With r²SCAN, we obtain for V3PdN (space group Cmcm) a mean V Bader volume of 10.4 Å3, a mean Pd Bader volume of 19.6 Å3 and a mean N Bader volume of 9.6 Å3.

With r²SCAN, we obtain for Pt₄MnSr₂Sb₃ (space group P-4m2, tetragonal) a mean Sr Bader volume of 18.8 Å3, a mean Mn Bader volume of 14.4 Å3, a mean Pt Bader volume of 26.2 Å3 and a mean Sb Bader volume of 22.7 Å3.

Calculations on PdYGe₃ (space group P2/m, monoclinic) with r²SCAN yield a mean Y Bader volume of 16.2 Å3, a mean Pd Bader volume of 20.6 Å3 and a mean Ge Bader volume of 20.3 Å3.

Calculations on CdLi₂Ge (space group Fm-3m, cubic) with r²SCAN yield a mean Li Bader volume of 3.5 Å3, a mean Cd Bader volume of 26.1 Å3 and a mean Ge Bader volume of 32.0 Å3.

Calculations on Sb2C4O5F12 (space group C2/c) with r2SCAN+rVV10 yield a mean Sb Bader volume of 8.7 Å3, a mean C Bader volume of 3.5 Å3, a mean O Bader volume of 14.2 Å3 and a mean F Bader volume of 15.4 Å3.

With r2SCAN+rVV10, we obtain for Tl₄AtCl₃ (space group Cmmm, orthorhombic) a mean Tl Bader volume of 32.7 Å3, a mean At Bader volume of 50.3 Å3 and a mean Cl Bader volume of 33.3 Å3.

With r²SCAN, we obtain for Ta₄SiP (space group P4/mcc, tetragonal) a mean Ta Bader volume of 15.6 Å3, a mean Si Bader volume of 16.1 Å3 and a mean P Bader volume of 15.8 Å3.

Calculations on KCeAuSe3 (space group Cmcm) with r2SCAN+rVV10 yield a mean K Bader volume of 21.0 Å3, a mean Ce Bader volume of 19.1 Å3, a mean Au Bader volume of 24.0 Å3 and a mean Se Bader volume of 32.6 Å3.

With r²SCAN, we obtain for Ba12RhPd6 (space group R-3) a mean Ba Bader volume of 36.2 Å3, a mean Rh Bader volume of 42.6 Å3 and a mean Pd Bader volume of 47.3 Å3.

With r2SCAN+rVV10, we obtain for PuAc₃Na₄S₈ (space group R-3m, rhombohedral) a mean Na Bader volume of 9.8 Å3, a mean Ac Bader volume of 24.4 Å3, a mean Pu Bader volume of 21.2 Å3 and a mean S Bader volume of 35.5 Å3.

Calculations on AuCrSnSe3 (space group Cmcm) with r²SCAN yield a mean Au Bader volume of 24.9 Å3, a mean Cr Bader volume of 11.4 Å3, a mean Sn Bader volume of 21.2 Å3 and a mean Se Bader volume of 27.3 Å3.

With r²SCAN, we obtain for WB₄ (space group P6₃/mmc, hexagonal) a mean W Bader volume of 12.6 Å3 and a mean B Bader volume of 7.2 Å3.

Calculations on In₃ZnTi₄ (space group P4/mmm, tetragonal) with r²SCAN yield a mean Ti Bader volume of 13.5 Å3, a mean Zn Bader volume of 19.7 Å3 and a mean In Bader volume of 23.9 Å3.

With r²SCAN, we obtain for RhMgLa₃ (space group C2/m, monoclinic) a mean La Bader volume of 29.5 Å3, a mean Mg Bader volume of 33.1 Å3 and a mean Rh Bader volume of 28.8 Å3.

Calculations on MnPbCsCl₆ (space group P1, triclinic) with r2SCAN+U+rVV10 yield a mean Cs Bader volume of 34.3 Å3, a mean Pb Bader volume of 28.5 Å3, a mean Mn Bader volume of 9.5 Å3 and a mean Cl Bader volume of 29.7 Å3.

With r²SCAN, we obtain for Cu₂Pd₅Ti (space group Pbam, orthorhombic) a mean Ti Bader volume of 9.2 Å3, a mean Pd Bader volume of 16.1 Å3 and a mean Cu Bader volume of 11.6 Å3.

With r²SCAN, we obtain for Y3FeB7 (space group Cmcm) a mean Y Bader volume of 13.6 Å3, a mean Fe Bader volume of 10.4 Å3 and a mean B Bader volume of 10.5 Å3.

Calculations on RhNi₂Ag₂O₆ (space group C2/m, monoclinic) with r2SCAN+U yield a mean Ag Bader volume of 21.8 Å3, a mean Ni Bader volume of 7.7 Å3, a mean Rh Bader volume of 10.9 Å3 and a mean O Bader volume of 11.5 Å3.

Calculations on Er3Ga5 (space group Pnma) with r²SCAN yield a mean Er Bader volume of 17.0 Å3 and a mean Ga Bader volume of 22.3 Å3.

With r²SCAN, we obtain for Al₄Ag₅Ba₂Ge (space group Amm2, orthorhombic) a mean Ba Bader volume of 28.5 Å3, a mean Ag Bader volume of 26.5 Å3, a mean Al Bader volume of 12.8 Å3 and a mean Ge Bader volume of 25.9 Å3.

With r2SCAN+rVV10, we obtain for AmTl₃Se₃ (space group P2₁/m, monoclinic) a mean Tl Bader volume of 35.6 Å3, a mean Am Bader volume of 21.1 Å3 and a mean Se Bader volume of 31.6 Å3.

With r²SCAN, we obtain for RuCa₃N₃ (space group Cmcm, orthorhombic) a mean Ca Bader volume of 12.8 Å3, a mean Ru Bader volume of 22.1 Å3 and a mean N Bader volume of 16.3 Å3.

Calculations on Tm₂BaTe₄ (space group Pnma, orthorhombic) with r2SCAN+rVV10 yield a mean Ba Bader volume of 28.3 Å3, a mean Tm Bader volume of 16.6 Å3 and a mean Te Bader volume of 44.6 Å3.

With r²SCAN, we obtain for Sn₄Cu₄Nd₃ (space group Immm, orthorhombic) a mean Nd Bader volume of 20.9 Å3, a mean Cu Bader volume of 16.8 Å3 and a mean Sn Bader volume of 27.5 Å3.

Calculations on AgY₄Se₃ (space group Cmmm, orthorhombic) with r²SCAN yield a mean Ag Bader volume of 34.7 Å3, a mean Y Bader volume of 16.4 Å3 and a mean Se Bader volume of 32.1 Å3.

With r2SCAN+rVV10, we obtain for In3Te (space group Pmmn) a mean In Bader volume of 25.8 Å3 and a mean Te Bader volume of 35.4 Å3.

Calculations on RhMnAs₆ (space group C2/m, monoclinic) with r²SCAN yield a mean Mn Bader volume of 11.6 Å3, a mean Rh Bader volume of 17.2 Å3 and a mean As Bader volume of 21.0 Å3.

With r2SCAN+rVV10, we obtain for C₁₂H₁₀Br₄Hg₂N₄ (space group P-1, triclinic) a mean Hg Bader volume of 22.7 Å3, a mean C Bader volume of 10.2 Å3, a mean N Bader volume of 13.4 Å3, a mean H Bader volume of 6.0 Å3 and a mean Br Bader volume of 36.7 Å3.

With r²SCAN, we obtain for Co₂FeTa (space group P4/mmm, tetragonal) a mean Ta Bader volume of 12.7 Å3, a mean Fe Bader volume of 11.5 Å3 and a mean Co Bader volume of 12.3 Å3.

With r²SCAN, we obtain for PtRhWV (space group Pmmm, orthorhombic) a mean V Bader volume of 9.4 Å3, a mean W Bader volume of 14.4 Å3, a mean Rh Bader volume of 15.4 Å3 and a mean Pt Bader volume of 18.0 Å3.

With r2SCAN+U, we obtain for CsTiVF6 (space group Imma) a mean Cs Bader volume of 39.0 Å3, a mean Ti Bader volume of 8.1 Å3, a mean V Bader volume of 10.2 Å3 and a mean F Bader volume of 15.2 Å3.

Calculations on monoclinic Fe₂S₃O₁₂ with r2SCAN+U yield a mean Fe Bader volume of 7.5 Å3, a mean S Bader volume of 3.4 Å3 and a mean O Bader volume of 15.2 Å3.